{"compound": "MgScS2", "space_group": "R-3m", "system": "(11-20) surface, 3.6 Å film", "method": "WC", "remark": "doubtful: it includes the strain energy of another functional's geometry", "surface energy [J/m2]": 1.02}
{"compound": "cesium barium iridium hydride (CsBaIrH6)", "space_group": "F-43m", "method": "HSEsol", "calculated widest gap near the Fermi level [eV]": 4.075, "calculated gap between filled and empty levels [eV]": 4.075}
{"compound": "KNaC2", "space_group": "Pnma", "system": "(010) surface, 5.4 Å film", "method": "DFT (LDA)", "calculated smallest direct gap [eV]": 3.225}
{"compound": "YLu2TaO7", "space_group": "Cmcm", "system": "Cd substituting for Lu, 1 in 8", "method": "CAM-B3LYP", "calculated gap between filled and empty levels [eV]": 4.882, "net spin moment of the cell [μB]": 1, "largest spin moment on one atom [μB]": 0.797}
{"compound": "intermetallic AuCu4Mg3Zn", "space_group": "Fmm2", "method": "WC", "calculated band gap [eV]": 0.00}
{"compound": "rhodium cobalt selenide (Rh2CoSe6)", "space_group": "C2/m", "method": "DFT (r2SCAN)", "volume [Å³/atom]": 18.5}
{"compound": "NaBa2Ni3O6", "space_group": "Fmmm", "method": "DFT (r2SCAN)", "largest spin moment on one atom [μB]": 0.382}
{"compound": "intermetallic CoNi2", "space_group": "Immm", "method": "PBEsol+DMFT", "largest lasting moment of a d shell in the paramagnet [μB]": 1.186, "largest instantaneous moment of a d shell [μB]": 1.718}